First-principles data

With BKS (force field), we obtain for a (100)-oriented SiO2 surface [I41/amd, tetragonal] (3.5 Å film) a γ_surf of 2.69 J/m^2. In experiments on SiO2 (amorphous), the mean surface energy is 0.26 J/m² (siloxane (Si-O-Si) surface).
Calculations on the (110) surface of CoCuAl [F-43m] (3.9 Å film) with MACE-MPA-0 (machine-learned potential) yield a γ_surf of 1.08 J/m^2.
Calculations on a (100)-oriented rutile VO2 surface (6.8 Å film) with vdW-DF2 (remark: doubtful: it includes the strain energy of another functional's geometry) yield a γ_surf of 0.80 J/m^2.
With DFT-PBEsol, we obtain for a (010)-oriented In3GaP4 surface [Cm, monoclinic] (8.2 Å film) a γ_surf of 0.69 J/m^2.
With DFT (LDA), we obtain for a (001)-oriented TiN surface (10.4 Å film) a γ_surf of 1.69 J/m^2.
Calculations on a (010)-oriented TiMo surface [Cmmm, orthorhombic] (18.4 Å film) with DFT-PBE (remark: doubtful: it includes the strain energy of another functional's geometry) yield a γ_surf of 2.18 J/m^2.
With DFT-r2SCAN, we obtain for a (10-10)-oriented surface of nickeline (NiAs) (6.2 Å film) a γ_surf of 0.98 J/m^2.
Calculations on the (001) surface of VF2 [P42/mnm] (4.9 Å film) with PET-OMat-S (machine-learned potential) yield a γ_surf of 1.06 J/m^2.
Calculations on a (001)-oriented HfTiO4 surface [C2/m, monoclinic] (6.5 Å film) with DFT-PBE yield a γ_surf of 1.06 J/m^2.
Calculations on a (110)-oriented SnIrO4 surface [I41md, tetragonal] (4.6 Å film) with MACE-MPA-0 (machine-learned potential) yield a γ_surf of 1.20 J/m^2.
With DFT (LDA), we obtain for a (110)-oriented chalcopyrite-type CuInTe2 surface (6.5 Å film) a γ_surf of 0.45 J/m^2.
Calculations on the (100) surface of AgIn [C2/m] (12.2 Å film) with DFT (LDA) (remark: doubtful: it includes the strain energy of another functional's geometry) yield a γ_surf of 0.84 J/m^2.
Calculations on the (001) surface of TiSe [Pnma] (9.3 Å film) with DFT-PBE (remark: doubtful: it includes the strain energy of another functional's geometry) yield a γ_surf of 1.10 J/m^2.
With PET-MAD-S 1.6 (machine-learned potential), we obtain for a (001)-oriented LiAgF4 surface [P21/c, monoclinic] (8.1 Å film) a γ_surf of 0.27 J/m^2.
Calculations on a (11-20)-oriented PtNiAl3 surface [P3m1, trigonal] (8.3 Å film) with DFT-PBE yield a γ_surf of 1.49 J/m^2.
Calculations on a (110)-oriented MoSi2-type FeAl2 surface (10.5 Å film) with PET-OMAD-S+D3(BJ) (machine-learned potential) yield a γ_surf of 2.58 J/m^2.
With DFT-r2SCAN, we obtain for the (10-11) surface of ScInO3 [R-3] (13.2 Å film) a γ_surf of 1.80 J/m^2.
With DFT-PBEsol, we obtain for a (11-20)-oriented NbSi3C4 surface [R3m, rhombohedral] (4.7 Å film) a γ_surf of 2.46 J/m^2.
With DFT-PBE, we obtain for a (010)-oriented CuSn4 surface [Ccce, orthorhombic] (18.1 Å film) a γ_surf of 0.36 J/m^2.
Calculations on a (101)-oriented Ni2TlSe2 surface [I4/mmm, tetragonal] (11.0 Å film) with MACE-MPA-0 (machine-learned potential) yield a γ_surf of 0.22 J/m^2.
With DFT-PBE, we obtain for the (100) surface of cristobalite-type AlPO4 [I-4] (5.1 Å film) a γ_surf of 0.51 J/m^2.
Calculations on a (111)-oriented fcc Ti surface (9.5 Å film) with DFT (LDA) (remark: doubtful: it includes the strain energy of another functional's geometry) yield a γ_surf of 2.03 J/m^2. Measurements on Ti (phase not stated) find a mean surface energy of 1.69 J/m² (at melting point).
With DFT-PBEsol, we obtain for a (100)-oriented HfCoNiSi2 surface [P4/nmm, tetragonal] (7.4 Å film) a γ_surf of 2.69 J/m^2.
Calculations on a (11-20)-oriented AuInSn surface [R-3m, rhombohedral] (9.3 Å film) with r2SCAN+SOC (remark: doubtful: it includes the strain energy of another functional's geometry) yield a γ_surf of 0.54 J/m^2.